Computed values

An S atom (in C2H7HfO2S; bonded to H and Hf; accepting an H bond from O) of the adsorbed product of the step O-Hf(OMe)3* + H2S → O-Hf(OMe)2(SH)* + MeOH (earlier: Hf(OMe)4 monomer binds at O-H and loses OMe as MeOH) on SiO2(101) (α-cristobalite, single SiOH: 4.9 nm⁻²) (at a coverage of 0.61/nm²) was studied in r2SCAN+rVV10 (remark: the product may have lower forms), where its bond length S-H equals 1.34 Å, its bond length S-Hf equals 2.51 Å, its hydrogen-bond length from H to its acceptor (accepted from O) equals 2.49 Å and its height above the adsorbate-free surface's top heavy atom equals 2.2 Å.
An S atom (bonded to H and C, and to Ti of the surface) of intact adsorbed PhSH on bare TiN(100) surface (at a coverage of 0.86/nm²) was studied in r2SCAN+rVV10, where its bond length S-H equals 1.35 Å, its bond length S-C equals 1.77 Å, its bond length S-Ti (to the surface) equals 2.71 Å and its height above the adsorbate-free surface's top heavy atom equals 2.6 Å.
Within r2SCAN+rVV10, an S atom (bonded to H and C, and to 2 Ru of the surface) of intact adsorbed MeSH on bare Ru(0001) (coverage 0.99 per nm²) (remark: at best metastable, as a reacted form is lower) is found to have a bond length S-H of 1.36 Å, a bond length S-C of 1.82 Å, a bond length S-Ru (to the surface) of 2.31 Å and a height above the adsorbate-free surface's top heavy atom of 1.9 Å.